SiICH₃ adsorbed on the Si/Ti-terminated Ti₅Si₃(0001) surface by rev-vdW-DF2 (remark: the program warned about an electronic state) -> Si-I bond length within the adsorbate 2.78 Å
SiIN(C(CH₃)(NCH₃))(CH₃) on Si-terminated NiSi₂(111) by rev-vdW-DF2 -> Si-I bond length within the adsorbate 2.51 Å
SiI₂CH₂CHCH₂ on Si-terminated CoSi₂(111) by rev-vdW-DF2 -> Si-I bond length within the adsorbate 2.55 Å